We ran r²SCAN on BiRuSe in P2₁/c and found that its direction-averaged hole mass mh (harmonic mean) is 0.587 m_0, its Hill-averaged shear modulus GH is 74.26 GPa, its E_VRH is 184.1 GPa, its isotropic Poisson ratio (VRH) is 0.239 and its isotropic aggregate VP is 4.624 km s⁻¹. We ran WC on Al₂BaS₄ in I422 and found that its volume is 24.9 Å3/atom. We ran r²SCAN on MnMg3Se4 in P-42m and found that its highest Γ-point phonon frequency of the simulation cell is 331.4 cm^-1 and its maximum local spin moment is 4.462 μ_B. We ran PET-OMat-S (machine-learned potential) on AlZn₂AgO₄ in I4̄2m and found that its volume is 12.6 Å3/atom. When BiLuSrBaO₆ in F4̄3m is calculated with BLYP+D3, the volume is 16.2 Å3/atom. We ran HSE on GaInSSe₂ in Cc and found that its mass per unit volume is 4.622 g/cm^3, its average nearest-neighbour interatomic distance is 2.346 Å, its a-axis length is 6.958 Å, its b is 11.87 Å, its c lattice constant is 6.943 Å and its interaxial angle β in the conventional cell is 110.2 deg. We ran GGA-PBEsol on RbICl₂ in P6₃/mmc and found that its volume is 45.8 Å3/atom. When BeHgMgS₃ in Imm2 (biaxially strained by -3% in the (001) plane) is calculated with PET-OMAD-S (machine-learned potential) (remark: without LO-TO splitting), the highest optical phonon frequency at Γ is 558 cm^-1. We ran v2-sregTM on PtW₄ in R3̄m and found that its density of states N(E) averaged over approximately EF ± 0.2 eV is 0.956 states/eV per atom. When BaCO3 in Ama2 (on the lattice of SrCO3) is calculated with DD-r2SCANH (remark: doubtful: a control may not isolate what it is meant to, or may not be quite as described), the computed smallest valence-to-conduction band gap at the same k-point is 8.062 eV. We ran TASK on HfRb₂BrI₅ in I4mm (remark: doubtful) and found that its conduction-band effective mass is 1.35 m_0. When C₂F₄ in P2₁/c (at 1 GPa) is calculated with vdW-DF3-opt1, the volume is 11.2 Å3/atom. We ran HSE on NbTi₂GeSi₅ in C2 and found that its E_form is -0.56 eV/atom. We ran BEEF-vdW on InSc₂LuN in P4/mmm and found that its E_form is -1.02 eV/atom. When BaSr5Ga6 in Cm is calculated with PET-OMAD-S (machine-learned potential), the volume is 34.2 Å3/atom. We ran PET-MAD-S 1.6 (machine-learned potential) on SnMgN₂ in I4̄2d (uniaxial strain ∥ [100]: +2%, transverse dimensions constant) and found that its ΔE vs. the undeformed cell is 3.151 meV/atom and its uniaxial tensile stress (negative in compression) is 3.535 GPa. When Cu₂FeCd₃O₆ in C2/m is calculated with GGA-PBEsol, the mass per unit volume is 7.452 g/cm^3, the average nearest-neighbour interatomic distance is 2.023 Å, the a-axis length is 8.208 Å, the b is 5.420 Å, the c lattice constant is 6.292 Å and the interaxial angle β in the conventional cell is 101.2 deg. We ran HSE on AlFrTe₂ in P6₃/mmc and found that its volume is 34.2 Å3/atom. When Al₂RbKO₄ in I4̄ is calculated with AFQMC, the cohesive energy of the solid is 5.318 eV/atom. When TiZr₂Ca₃N₆ in C2/m is calculated with AM05 (remark: doubtful: the gap is so narrow that the bands may be inverted), the conduction-band effective mass is 0.25 m_0. We ran r2SCAN+rVV10 on Sn2PbGeSe2Te2 in Pm and found that its volume is 29.2 Å3/atom. When AlSb (biaxially strained by +1.6% in the (110) plane) is calculated with PET-OMat-S (machine-learned potential), the ΔE vs. the undeformed cell is 5.030 meV/atom and the average in-plane stress (tensile positive) is 1.607 GPa. We ran HSE06+D3(BJ) on SO3 in P21/c (+3% biaxial strain in the (010) plane, other dimensions held) and found that its computed band gap Eg is 7.79 eV. When HgZn5Te6 in C222 is calculated with GGA-PBEsol, the computed band gap Eg is 0.82 eV. We ran PET-OMAD-S (machine-learned potential) on MgHgZnTe3 in Cm and found that its E_form is -0.44 eV/atom. When VTaLa₂O₈ in I4̄m2 is calculated with GGA-PBEsol (remark: doubtful), the direction-averaged hole mass mh (harmonic mean) is 1.656 m_0. We ran G0W0+BSE on ZrKCs₂OCl₅ in I4mm and found that its lowest direct exciton binding energy is 2.359 eV, its spectral position of the lowest-energy bright exciton is 6.020 eV and its BSE refractive index at 589 nm is 1.624. When GaNiPtSc in P6̄m2 is calculated with HISS, the density of states N(E) averaged over approximately EF ± 0.2 eV is 0.479 states/eV per atom. We ran GGA-PBEsol on Al4PAs3 in Pmm2 (remark: without LO-TO splitting) and found that its highest optical phonon frequency at Γ is 413 cm^-1. We ran vdW-DF on PbGe₈Si₃ in P3m1 (shear strain of +1.5% between the [11̄00] and [112̄0] directions) and found that its ΔE vs. the undeformed cell is 0.504 meV/atom and its τ is 0.514 GPa. We ran HSE on Pt₄SeS₃ in I4̄2m and found that its computed band gap Eg is 1.67 eV. We ran AM05 on Ru₄V₃Sc in P4/mmm and found that its density of states N(E) averaged over approximately EF ± 0.2 eV is 1.138 states/eV per atom.